{"formula": "RhCoLa", "sg": "Imma", "xc": "PET-OMat-S (machine-learned potential)", "remark": "not the ground state; without LO-TO splitting", "maximum zone-center phonon frequency (no LO-TO splitting) [1/cm]": 216}
{"formula": "InRu2Y3", "sg": "P4/mmm", "case": "+2% biaxial strain in the (110) plane", "xc": "DFT-PBEsol", "mean atomic volume [Å³/atom]": 21.7}
{"formula": "CuAu3", "sg": "I4/mmm", "case": "-1.2% biaxial strain in the (100) plane", "xc": "DFT (LDA)", "density of states within about 0.2 eV of the Fermi energy [states/eV per atom]": 0.291, "⟨v_F⟩ [10⁵ m/s]": 10.91}
{"formula": "Ga2BaO4", "sg": "Fd-3m", "xc": "DFT-r2SCAN", "directional harmonic mean hole mass ⟨1/m_h*⟩⁻¹ [mₑ]": 1.852, "maximum zone-centre phonon frequency ω_max of the modelled cell [1/cm]": 709.2}